Calculated properties

Task: estimate the PBEsol+DMFT result for SrCu3Ge4O12 (No. 204).
Answer: theoretical band gap 3.15 eV

Task: estimate the DFT-PBEsol result for InSeO3H (No. 2).
Answer: mean electron mass 0.63 electron masses